Simulation summary

Calculations on rhombohedral W<sub>3</sub>Cr<sub>2</sub>MoN<sub>6</sub> (R3) with PBEsol (remark: doubtful: the cell and its end members may not have kept one structure) yield an energy relative to the composition-weighted average of WMoN<sub>2</sub> and WCrN<sub>2</sub> in their R3 forms of 12.96 meV/atom.
With PBEsol, we obtain for W3CrMo2N6 (R3) (remark: doubtful: the cell and its end members may not have kept one structure) an energy relative to the composition-weighted average of WMoN<sub>2</sub> and WCrN<sub>2</sub> in their R3 forms of 6.571 meV/atom.